Computed values

V_O with added N near the a-Al2O3/a-InGaZnO4 interface, 1.2 Å into the amorphous Al2O3 from interface 1 by hybrid DFT (HSE06) (remark: one site in one model; includes a wider rearrangement of the stack; an unsure charge correction; this method missed its lab check) → transition level above valence band of amorphous InGaZnO4 (+4/+2) 1.26 eV
C_O near the a-SiO2/a-InGaZnO4 interface (model 2), 6.6 Å into the amorphous InGaZnO4 from interface 1 by TASK (remark: one site in one model; a metastable level in HSE06; the glass itself may hold the carrier; includes a wider rearrangement of the stack; the same calculation in HSE06 missed its lab check) → transition level above valence band of amorphous InGaZnO4 (+1/0) 1.49 eV
interstitial O atom in the vicinity of the a-HfO2/a-InGaZnO4 interface, 0.5 Å into the amorphous HfO2 from interface 1, bonded to 1 O + 1 Zn at charge +2, bonded to 1 Hf + 1 In + 1 Zn at charge -2 by DFT (r2SCAN) (remark: one site in one model; a metastable level in HSE06; the glass itself may hold the carrier; includes a wider rearrangement of the stack; the defect moves or rebonds away from this site; not converged with the cell's size; its depth differs with its charge; the same calculation in HSE06 missed its lab check) → transition level above valence band of amorphous InGaZnO4 (-1/-2) 0.63 eV